Simulation summary

r²SCAN gives an O atom (bonded to 1 In and 2 Ga; 3.09 Å from the defect) at an O vacancy holding one H (charge +1; as H on metal; the missing O was bonded to 3 Ga; nearest metals Ga at 1.7 Å, Ga at 2.0 Å, Ga at 2.3 Å, Ga at 3.3 Å and In at 3.5 Å) in a-In-Ga-O (cation ratio In:Ga = 1:1) (remark: such values missed their lab check; a learned potential made the glass) a NQCC C_Q for ¹⁷O of 5.30 MHz and an asymmetry η$_Q$ of the quadrupole coupling tensor of 0.62.
r2SCAN+rVV10 predicts that the band of the Si-O stretch of OH bonded to Si (mixed with the bend of OH bonded to Si; the lower in wavenumber of 2 such; one mode per cell) at the reacting site after the step O-MoCl4* + BEt3 → O-MoEtCl3* + BEt2Cl (earlier: MoCl5 binds at O-H and loses Cl as HCl) on (101)-oriented alpha-cristobalite SiO$_2$ with 4.9 Q3 Si-OH surface sites per nm² (1.6 nm² cell) (remark: not checked against measurements; the product may have lower forms) has an IR intensity per cell with the field normal to the surface of 10 km/mol.
HSE06 on r2SCAN geometries gives an O atom (bonded to 3 In and 1 Zn; to 3 In and 2 Zn without the defect; 3.38 Å from the defect) at interstitial H (charge -1; as a hydroxyl; nearest metals Zn at 2.5 Å, In at 2.5 Å, In at 2.7 Å, In at 2.8 Å and In at 3.0 Å) in amorphous indium gallium zinc oxide with an atomic ratio of In:Ga:Zn = 4:1:1 (remark: such values missed their lab check; a learned potential made the glass; metals trap two of the electrons, and in HSE06 such forms are almost never as stable as charge +1; includes a lasting rearrangement of the glass) a NQCC C_Q for ¹⁷O of 2.19 MHz.
RPBE on r2SCAN geometries gives Mo vacancy hopping in Mo$_3$Al (Pm-3n, #223) (self-diffusion, rich limits set by the pure elements or spontaneous vacancies, ignoring other compounds) (remark: the same calculation in r2SCAN missed its lab check; an upper bound; diffusion in real samples may be far faster) a diffusion activation energy at the equilibrium vacancy concentration under Mo-rich conditions of 6.30 eV and a diffusion activation energy at the equilibrium vacancy concentration under Al-rich conditions of 6.00 eV.
r²SCAN predicts that an O atom (bonded to 1 In, 1 Ga and 1 Zn; 3.09 Å from the defect) at an O vacancy with one H 2.4 Å away (charge -1; as H on metal; the missing O was bonded to 3 Ga; the metals nearest to the vacant site are Ga at 1.4 Å, Zn at 2.0 Å, Ga at 2.3 Å, Zn at 3.0 Å and Ga at 3.2 Å) in amorphous In-Ga-Zn oxide (In:Ga:Zn = 1:2:1) (remark: not checked against measurements; a learned potential made the glass; metals trap two of the electrons, and in HSE06 such forms are almost never as stable as charge +1; without the cell's charged background, about 0.2 eV higher per unit of positive charge; with the core hole its sign may differ) has an initial-state O 1s core-level binding energy shift relative to the O average in the defect-free film of -0.36 eV and an initial-state chemical shift of the O 1s XPS binding energy from the same atom's defect-free value of 0.12 eV.
r2SCAN+rVV10 gives one CH4 molecule in GeS$_2$ (amorphous) (at one cell's bottleneck, centred 2.38 Å from the nearest atom of the undisturbed glass, closest contact H to S 2.37 Å, at the transition state) (remark: a learned potential made the glass; the top is approximate, as no saddle converged) a 7th highest harmonic frequency of the guest (host atoms fixed) of 1320 1/cm, a 8th highest harmonic frequency of the guest (host atoms fixed) of 1310 1/cm, a 9th highest harmonic frequency of the guest (host atoms fixed) of 1310 1/cm, a 10th highest harmonic frequency of the guest (host atoms fixed) of 410 1/cm, a 11th highest harmonic frequency of the guest (host atoms fixed) of 340 1/cm and a 12th highest harmonic frequency of the guest (host atoms fixed) of 320 1/cm.
rev-vdW-DF2 on r2SCAN+rVV10 geometries gives the reaction Si-N + CH3OH → Si-OCH3 + H-N of one molecule with one Si-N bond in Si$_2$N$_2$O (amorphous) (at one 1.75 Å bond picked as typical, with the attacked Si bonded to 1 O and 3 N, and the leaving N to 3 Si at angles of 87° and 134° to the bond) (remark: not checked against measurements; a learned potential made the glass; other bonds change too) an energy of the pre-reaction complex relative to the gas-phase molecule and the bare glass of -0.51 eV.
RPBE//rev-vdW-DF2 predicts that SiH$_2$I$_2$_ad on the Si termination of tetragonal WSi$_2$(112) already bearing I adatoms at an areal density of 5.6 nm⁻² (1.24 nm² cell) (remark: the same calculation in rev-vdW-DF2 missed its lab check on clean surfaces; the surface itself rearranges; the layer has a lower arrangement that the search missed; may include a further rebuilding of the surface) has an adsorption energy (negative values indicate binding) of 0.26 eV and an E$_{ads}$ − E$_{ads}$(clean surface), positive if weaker of 0.08 eV.
HSE06 ΔSCF on r2SCAN+rVV10 geometries predicts that a Si atom (in C3H9Si; bonded to 3 C, and to O of the surface) of reacted SiMe3Cl (split into C3H9Si (on O) and Cl (on Zn)) on clean (10-10) surface of wurtzite ZnO (coverage 0.75 per nm²) (remark: its lab check passed, but had no case like this; other products may be lower) has an E$_B$(Si 2p3/2) (adsorbate-free surface E$_{vac}$ = 0, calibrated to one experimental line) of 106.17 eV.
HSE06 ΔSCF on r2SCAN+rVV10 geometries predicts that a Cl atom (bonded to Ti, and to Zr of the surface; one of 2 alike) of intact adsorbed TiCl4 on hydroxylated monoclinic ZrO2(-111), with 4.5 bridging OH per nm² (coverage 0.75 per nm²) (remark: its lab check passed, but had no case like this; a bond of the surface opens) has an E$_B$(Cl 2p3/2) (adsorbate-free surface E$_{vac}$ = 0, calibrated to one experimental line) of 203.39 eV.
optB88-vdW//rev-vdW-DF2 gives the reaction SiH3N(CH3)2* → N(CH3)2* + SiH3* on Si-terminated PtSi(011) (axes b < a < c) precovered with 3.8 N(CH3)2 per nm² (1.58 nm² cell) (remark: the same calculation in rev-vdW-DF2 missed its lab check on clean surfaces' barriers; it binds differently on the clean surface) a coverage-induced shift of the transition-state energy from its clean-surface value, both relative to the gas phase of 0.91 eV.
rev-vdW-DF2 gives the reaction Ru(dmpd)2(g) + 3 HCHO(g) → Ru(s) + 2 CH3CCH(g) + 4 C2H2(g) + 3 CO(g) + 6 H2(g) (dmpd: 2,4-dimethylpentadienyl) (remark: this method missed its lab check, putting depositions too far uphill) an electronic reaction energy ΔE$_r$ of 14.89 eV, a reaction free energy ΔG(T = 200 °C, p$_i$ = 1 bar for each gas) of 5.34 eV, a reaction free energy ΔG(T = 300 °C, p$_i$ = 1 bar for each gas) of 3.69 eV and a reaction free energy ΔG(T = 400 °C, p$_i$ = 1 bar for each gas) of 2.03 eV.
G0W0@ωB97X-D3(BJ)//ωB97X-D3(BJ) gives gaseous Sn(OH)(Me-amd) (name: (N,N'-dimethylacetamidinato)(hydroxo)tin) (remark: not checked against measurements) an ionization energy of occupied level 8, counted from the highest, degenerate levels grouped of 13.9 eV, an ionization energy of occupied level 9, counted from the highest, degenerate levels grouped of 14.3 eV, an ionization energy of occupied level 10, counted from the highest, degenerate levels grouped of 14.6 eV, an ionization energy of occupied level 11, counted from the highest, degenerate levels grouped of 14.7 eV, an ionization energy of occupied level 12, counted from the highest, degenerate levels grouped of 15.0 eV and an ionization energy of occupied level 13, counted from the highest, degenerate levels grouped of 15.5 eV.
LDA gives ZrO$_2$:Sr (Pca2₁, 6.25% cation-site substitution, 3.12% of O sites vacant for charge balance) ((001) film at +2% biaxial strain, one quasi-random Zr30Sr2O62 cell, uniform polarization reversal with oxygen crossing the cation planes, through Pbcm) (remark: not checked against measurements) a polarization switching barrier of 117.6 meV per formula unit, an energy of the switched state relative to the initial state, with the dopant sites unchanged of 0.0 meV per formula unit and a spontaneous polarisation along c, taken as half the switched charge of 63.7 μC cm⁻².
rev-vdW-DF2 gives the reaction Al(CH3)ClI* → Al(CH3)I* + Cl* on Al/Cu-terminated θ-CuAl2(101) (remark: this method puts whole depositions too far uphill) a reaction energy with each species adsorbed separately of 0.05 eV.
HISS predicts that interstitial-type O defect near the boundary of non-crystalline HfO$_2$ on non-crystalline InGaZn$_4$O$_7$ (0.5 Å into the amorphous InGaZn4O7 from interface 1, bonded to 2 O at charge +2, bonded to 2 Hf + 1 Zn at charge -2) (remark: one site in one model; the defect moves or rebonds away from this site; its depth differs with its charge; the same calculation in HSE06 missed its lab check) has an effective electron correlation energy, U_eff, of the defect in charge state +1 of -1.27 eV and an effective electron correlation energy, U_eff, of the defect in charge state 0 of 2.08 eV.
r²SCAN gives the (C$_{S}$–C$_{S}$) defect complex in 2H-tungsten(IV) sulfide (P6$_3$/mmc, #194) (2H polytype, at the measured lattice, charge -1, D3h symmetry, local vibrational mode: the 5th highest of 5, mostly of atoms other than the defect's C and C, in a phonon gap) (remark: its lab check passed, but had no case like this) a Δω$_{harm}$ (¹²C→¹³C at both defect C atoms) of -0.3 1/cm.
HSE gives an O vacancy with added 2 H near the interface of amorphous ZrO2 on amorphous Al2O3 (0.1 Å into the amorphous Al2O3 from interface 1) (remark: one site in one model; the defect moves or rebonds away from this site; a lower structure may be missing; a nearby site is lower; a lower state of another sort isn't counted; not checked against measurements) a binding energy against dissociation into 2 free H atoms (positive = bound), with charge +2 conserved of 3.26 eV.
GGA-PBEsol predicts that a triangular 10-atom Ir island on the (111) surface of Ir (Fm-3m) (unreconstructed, one layer high on the crystal's own sites, 6×6 cell, bounded by A steps (square microfacets)) has a WF of 5.20 eV.
rev-vdW-DF2 predicts that the reaction 1/2 [Al(N(CH3)2)3]2(g) + 1/3 [CuCl]3(g) → Cu(s) + Al(N(CH3)2)2Cl(g) + 1/2 HN(CH3)2(g) + 1/2 CH3NCH2(g) (remark: this method missed its lab check, putting depositions too far uphill) has an electronic reaction energy ΔE$_r$ of 0.42 eV, a reaction free energy ΔG(T = 200 °C, p$_i$ = 1 bar for each gas) of -0.67 eV, a reaction free energy ΔG(T = 300 °C, p$_i$ = 1 bar for each gas) of -0.88 eV and a reaction free energy ΔG(T = 400 °C, p$_i$ = 1 bar for each gas) of -1.09 eV.
PBEsol on HSE06 geometries gives Ca on Ga's site next to Fe on Ga's site in wurtzite GaN (P63mc) (charge -1, spin 5/2, about Cs symmetry, nucleus: Ga with 4 N at 1.94 to 1.96 Å, 3.19 Å from the atom with the most spin, mean of 2 alike) (remark: the isotropic part lacks core polarization) a ⁶⁹Ga isotropic hyperfine coupling of 9.55 MHz and a b(⁶⁹Ga) (axial hf term, A∥ = a + 2b) of 1.12 MHz.
ωB97M-V//ωB97X-D3(BJ) predicts that the reactant complex of the gas-phase oxygen transfer Ru(CH2CHCHCH2)(CO)2 + N2O → RuO(CH2CHCHCH2)(CO)2 + N2 (singlet) (remark: not checked against measurements) has an enthalpy change from the free reactants at 298 K of -30.9 kJ/mol.
ωB97M-V//ωB97X-D3(BJ) predicts that the gas-phase dissociative ionization e⁻ + Nb(O)HEt2 → Nb(O)Et2 + H⁺ + 2 e⁻ (remark: not checked against measurements) has a thermodynamic threshold energy at 0 K of 16.47 eV.
r2SCAN-D4//rev-vdW-DF2 predicts that the sublimation 1/2 Ga2(C5H10N)2(Me)4(s) → GaC7H16N(g) (C5H10N has SMILES [NH-]C1CCCC1) (molecular crystal, space group P21, hypothetical packing copied from the Al analogue) (remark: the same calculation in rev-vdW-DF2 missed its lab check on differences between like compounds) has a sublimation energy excluding zero-point and thermal contributions of 159.1 kJ/mol and a molar sublimation enthalpy Δ_subH_m(298 K) of 152.8 kJ/mol.
HSE predicts that the (N$_{O}$–Al$_{La}$) defect complex in hexagonal lanthanum sesquioxide (P-3m1, #164) (charge 0, spin 1/2, on the O site with 6 La at a mean 2.73 Å, about Cs symmetry, nucleus: La with 6 O at 2.38 to 2.75 Å and 1 N at 2.70 Å, 2.7 Å from the atom with the most spin, mean of 2 alike) (remark: this charge is never the stable one; the isotropic part lacks core polarization) has an isotropic HFCC for lanthanum-139 of -17.4 MHz and a b(¹³⁹La) (A∥ = a$_{iso}$ + 2b) of 2.93 MHz.
r²SCAN gives an In atom (with a share of the trapped electrons; neighbours O at 2.11, 2.17, 2.17 and 2.62 Å; nearest metal In at 2.78 Å; 3.29 Å from the defect) at interstitial H (charge -1; as a hydroxyl; nearest metals In at 2.7 Å, In at 2.7 Å, In at 2.9 Å, In at 3.3 Å and In at 3.3 Å) in amorphous In-Zn oxide (In:Zn = 5:1) (remark: such values missed their lab check, which had only other elements; a learned potential made the glass; metals trap two of the electrons, and in HSE06 such forms are almost never as stable as charge +1; includes a lasting rearrangement of the glass) a C_Q (e²qQ/h) of ¹¹⁵In of -364 MHz and an asymmetry η$_Q$ of the quadrupole coupling tensor of 0.10.
LAK on r2SCAN geometries gives an O atom (bonded to 2 In, 1 Ga and 1 Zn; to 1 In, 1 Ga and 1 Zn without the defect; 3.72 Å from the defect) at an O vacancy (charge +2; the missing O was bonded to 1 Ga and 2 Zn; nearest metals Zn at 2.0 Å, Ga at 2.4 Å, Zn at 2.7 Å, Zn at 2.8 Å and Ga at 3.3 Å) in amorphous indium gallium zinc oxide with an atomic ratio of In:Ga:Zn = 2:1:3 (remark: such values missed their lab check; a learned potential made the glass; includes a lasting rearrangement of the glass) a NQCC C_Q for ¹⁷O of 3.58 MHz.
HSE predicts that the Ca$_{Ga}$ defect in ordered Ga$_{0.125}$Al$_{0.875}$N (Cm, #8) (an ordered alloy) (remark: a lower state may be missing; the host's gap may be too narrow; not checked against measurements) has a (+/0) CTL above the VBM of 0.39 eV, a (+/0) CTL below the CBM of 4.84 eV, a (0/-) CTL above the VBM of 1.02 eV and a (0/-) CTL below the CBM of 4.21 eV.
r2SCAN+rVV10 predicts that Ruddlesden-Popper Sr4Ti3O10 with 2 Ca for Sr in 2 formula units (lowest arrangement found, stress-free, space group Pc) (remark: not checked against measurements; the Ruddlesden-Popper cell can't hold tilts that may lower it) has a maximum oxygen offset with respect to its site in the ideal structure of 0.35 Å.
PBEsol on r2SCAN geometries predicts that migration of the Cr interstitial in hafnium diboride (P6/mmm, #191) has a m_Cr, lowest-energy state of 0.95 μ_B.
RPBE on rescaled r2SCAN geometries gives a free-standing 0.29 nm thick (110) film of Ta2Si (I4/mcm) (3 atomic layers, both faces Ta-terminated and cut 0.75 Å above the next Si layer, 300 K, current along [001]) (remark: not checked against measurements; the relaxation wasn't fully converged; functionals differ widely on its moments; another spin state competes) a G$_{ball}$/W (ΔE$_F$ = -0.2 eV) of 4.05 G₀/nm, a G$_{ball}$/W (ΔE$_F$ = -0.1 eV) of 4.02 G₀/nm, a G$_{ball}$/W (ΔE$_F$ = +0.1 eV) of 3.61 G₀/nm and a G$_{ball}$/W (ΔE$_F$ = +0.2 eV) of 3.23 G₀/nm.
rev-vdW-DF2 predicts that the Langmuir–Hinshelwood step cyclo[CCH$_2$CHCHCCH$_2$CHCH](a) + O(a) → cyclo[CCH$_2$CHCHCCHCHCH](a) + OH(a) over Rh(100) (remark: a lower path, on which other bonds change too, may exist) has a d(C–H) at the transition state for the bond being cleaved of 1.42 Å, a H–O distance in the transition state, forming bond of 1.20 Å, a modulus of the imaginary harmonic frequency of the transition structure on a rigid slab of 1352 1/cm, a transition-state net Bader charge of the adsorbate of -1.01 e and a ΔE$_{ZPE}$‡ for the forward reaction of -0.14 eV.